DFT results

| Crystal | Space group | Case | Method | Result |
|---|---|---|---|---|
| B3O2F5 | P21/c | - | GW (G0W0 from r²SCAN) | calculated band-gap energy 13.38 eV |
| Mg4LiBN4 | P4/mmm | temperature: 300, grain: 20 | Boltzmann equation in PET-MAD, on a structure that the potential relaxed and DFT didn't | off-diagonal fraction κ_OD/κ_L at 300 K (phonon Boltzmann transport, MLFF) 1.07 %; fraction of the scattering of heat-carrying phonons arising from four-phonon (4ph) processes at 300 K in a Boltzmann transport calculation with a machine learning interatomic potential (MLIP) 7.1 %; phonon mean-free-path at a normalised accumulated thermal conductivity of 0.5 at 300 K (Peierls–Boltzmann equation, ML interatomic potential) 91.8 nm; lattice thermal conductivity κ_a at 300 K (Boltzmann transport, ML potential) 34.52 W/(m K); κ_ph,b (300 K, MLIP + BTE) 34.52 W/(m K); κ_L along c at 300 K (MLIP-BTE) 20.28 W/(m K) |
| BeB2S4 | I-4 | - | hybrid DFT (HSE06) | calculated band-gap energy 3.27 eV |
| Be2PH | R-3m | element: P | an NMR calculation (GIPAW in r²SCAN-L) | largest span Ω of the ³¹P shielding tensor 353 ppm |
| indium tribromide | P6322 | temperature: 300 | Boltzmann equation in PET-MAD, on a structure that the potential relaxed and DFT didn't | fraction of the scattering of heat-carrying phonons arising from four-phonon (4ph) processes at 300 K in a Boltzmann transport calculation with a machine learning interatomic potential (MLIP) 10.9 %; phonon mean-free-path at a normalised accumulated thermal conductivity of 0.5 at 300 K (Peierls–Boltzmann equation, ML interatomic potential) 24.6 nm; lattice thermal conductivity κ_a at 300 K (Boltzmann transport, ML potential) 0.64 W/(m K); κ_ph,b (300 K, MLIP + BTE) 0.64 W/(m K); κ_L along c at 300 K (MLIP-BTE) 0.70 W/(m K) |
| hafnium monosilicide | F-43m | - | an independent-particle absorption spectrum (r²SCAN, shifted to G0W0's gap) | photon energy at which the absorption coefficient reaches 1 μm⁻¹ 0.51 eV; calculated optical absorption edge minus bandgap 0.00 eV; birefringence at a wavelength of 589 nm 0.000; RI at 589 nm 4.74 |
| MoAlInO6 | Pbcn | - | r²SCANh | net spin moment 0.00 μB/atom |
| Ga3CsS5 | P21/c | - | r²SCAN+rVV10 | net spin moment 0.00 μB/atom |